DFT results

monoclinic GaB3N2P2 (space group Cm, #8) by r²SCAN+SOC → electronic density of states near the Fermi level (within about 0.4 eV) 0.104 states/eV per atom
monoclinic GaNaAs (001) surface (space group C2/m, #12), 21.3 Å thick by HSE06 → electron affinity 2.23 eV
Sc2W2C3 (space group C2/m) by OFR2 → electronic density of states near the Fermi level (within about 0.2 eV) 0.327 states/eV per atom
orthorhombic Ga8Zn4Mn (space group Immm, #71) by PBEsol+DMFT → largest long-lived d-shell local moment in the paramagnetic state 2.161 Bohr magnetons, largest instantaneous d-shell moment m_inst 2.735 Bohr magnetons